Computed values

[r2SCAN] Ru₆CoSi₇ (space group P4/mmm) (remark: without LO-TO splitting): top zone-centre optical mode = 480 cm⁻¹
[r2SCAN] Cs4Mg2Cd2Sb3As (space group Fmm2), at 1 GPa: harmonic average of the effective mass of holes over crystal directions = 0.435 m₀
[PET-OMat-S (machine-learned potential)] Co₄Sn (space group R3̄m) (remark: without LO-TO splitting): top zone-centre optical mode = 244 cm⁻¹
[SevenNet-l3i5+D3(BJ) (machine-learned potential)] Zr₂TiS₄Se₂ (space group P3m1), +3% uniaxial strain parallel to [112̄0]: atomic volume = 22 Å³ per atom
[PET-MAD-S 1.6 (machine-learned potential)] MgSiCl6 (space group R-3) (remark: without LO-TO splitting): top zone-centre optical mode = 387 cm⁻¹
[SevenNet-0 (machine-learned potential)] InGa₅Sb₃As₃ (space group Pmm2): atomic volume = 28 Å³ per atom
[HSE06+BSE] wurtzite-derived BeSiN₂, (010)-plane biaxial strain: -1.5%, cell clamped out of plane: refractive index n at 589 nm with electron-hole interaction = 2.139
[r2SCAN] LuAgS2 (space group I41md): E_form = -1.5 eV atom⁻¹
[rev-vdW-DF2] Nb₂VS₄Te₂ (space group P3m1): calculated bandgap energy = 0.0 eV
[r2SCAN] MgIn₂HfO₆ (space group R3̄) (remark: doubtful: the cells may differ in a second way, such as a distortion that only some of them made, so their differences needn't come from the stated change): elastic stiffness constant C44 = 74.87 GPa
[PBEsol+D3(BJ)] CH₆BF₄N₃ (space group R3m): average electron effective mass = 2.28 m₀
[WC] Mg₆Te₅Se (space group C2/m), -3.6% uniaxial strain parallel to [010] (remark: doubtful: the gap is so narrow that the bands may be inverted): average electron effective mass = 0.21 m₀
[OFR2] Ba2SnP2 (space group Immm): DOS within ~0.2 eV of E_F = 0.220 states/eV per atom
[PET-OMat-S (machine-learned potential)] Rb₂K₂ZnBi₂ (space group R3̄m), in the unit cell of Cs₂K₂ZnBi₂: elastic stiffness constant C44 = 3.22 GPa, Poisson's ratio (Hill) = 0.247, polycrystalline longitudinal sound velocity = 2.079 km s⁻¹, transverse wave speed c_T in a polycrystalline solid = 1.205 km s⁻¹, Debye temperature from elastic constants = 107.1 K
[PBEsol+DMFT] Hf₂Nb₂C₃ (space group C2/m): maximum long-time d-shell magnetic moment in the paramagnetic phase = 0.030 μB, maximum short-time (τ = 0) d-shell moment = 1.670 μB, effective mass enhancement = 1.052
[LDA] SrLi₂Pt (space group Cmcm): DOS within ~0.2 eV of E_F = 0.304 states/eV per atom
[r2SCAN] In₇PAs₂Sb₄ (space group R3m): E_form = -0.3 eV atom⁻¹
[r2SCAN+D3(BJ)] Ti₂Pt₃S₃Se₇ (space group P3m1), shear strain of +3.6% between the [112̄0] and [11̄00] directions: mean nearest-neighbour distance = 2.469 angstrom, shortest Se nearest-neighbour distance = 2.471 angstrom, maximum first-shell bond length around selenium = 2.610 angstrom
[r2SCAN] GePb₅C₂ (space group Pm) (remark: doubtful: the k-mesh, or the interpolation on it, may be too coarse): DOS within ~0.2 eV of E_F = 0.379 states/eV per atom
[PBEsol] CaGe₂S₃ (space group I4/mmm): calculated smallest direct gap = 0.439 eV
[HSE06] Ge₃O₄ (space group Pbam), shear strain of +2.25% between the [100] and [010] directions: calculated bandgap energy = 2.3 eV
[mTASK] Na2TiN2 (space group P-3m1): calculated bandgap energy = 0.0 eV
[vdW-DF-C09] HfTiVS6 (space group P3m1) (remark: doubtful: it includes the strain energy of another functional's geometry): E_form = -1.6 eV atom⁻¹
[PBEsol] Fe₂CoCuB₄ (space group Imm2), -2.4% uniaxial strain parallel to [100]: maximum first-shell bond length around iron = 2.147 angstrom, average transverse strain = 0.810 %